Calculated properties

According to rev-vdW-DF2, the band of the O-H stretch of OH bonded to Si (the lower in wavenumber of 2 such; one mode per cell) at the reacting site after the step O-SiMe3* + Al2Me6 → O-Al2Me5* + SiMe4 (earlier: SiMe3(NMe2) binds at O-H and loses NMe2 as HNMe2) on SiO2(101) (α-cristobalite, 4.9 single silanols/nm²) (cell area 1.6 nm²) (remark: such values missed their lab check in r2SCAN+rVV10; the product may have lower forms) has a band position (harmonic approximation) of 3662 cm^-1.